DFT results

## (131)-oriented orthorhombic Sc$_5$Zr$_5$Ga$_6$ surface (Amm2, orthorhombic)
r2SCAN results
γ$_{surf}$: 1.76 J/m²

## (001)-oriented triclinic La$_{27}$Ir$_{17}$Ga surface (P1, triclinic)
r2SCAN results
γ$_{surf}$: 0.84 J/m²

## (118)-oriented tetragonal LaMgSi$_2$ surface (I4$_1$/amd, tetragonal)
r2SCAN results
γ$_{surf}$: 1.04 J/m²

## (111)-oriented tetragonal Cu$_2$PtGa surface (P4/mmm, tetragonal)
r2SCAN results
γ$_{surf}$: 1.23 J/m²